trigonal Cd3BeSeTe3 [P3m1, no. 156] by PET-OMat-S (machine-learned potential) => wavenumber of the lowest-lying optical phonon at the Brillouin zone centre (negative if imaginary) 23.70 1/cm